{"compound": "N-on-O substitutional defect near the amorphous HfO2/amorphous In3GaZn2O8 heterointerface", "system": "site with 3 In and 1 Zn neighbors in amorphous In3GaZn2O8, 2.6 Å away from interface 1", "method": "DFT (r2SCAN)", "remark": "one site in one model; a metastable level in HSE06; the glass itself may hold the carrier; includes a wider rearrangement of the stack; the same calculation in HSE06 missed its lab check", "thermodynamic charge-state transition energy (+2/+1) measured from the valence band top of amorphous In3GaZn2O8 [eV]": 0.73, "thermodynamic charge-state transition energy (+1/0) measured from the valence band top of amorphous In3GaZn2O8 [eV]": 0.56}
{"compound": "N-on-O substitutional defect near the amorphous Al2O3/amorphous In3GaZn2O8 heterointerface", "system": "layer: amorphous In3GaZn2O8, distance from interface 1: 0.1 Å, bonded atoms: 1 Al + 1 Ga + 1 In", "method": "HISS", "remark": "one site in one model; the glass itself may hold the carrier; includes a wider rearrangement of the stack; not converged with the cell's size; an unsure charge correction; its depth differs with its charge; the same calculation in HSE06 missed its lab check", "thermodynamic charge-state transition energy (+4/+3) measured from the valence band top of amorphous In3GaZn2O8 [eV]": 2.38}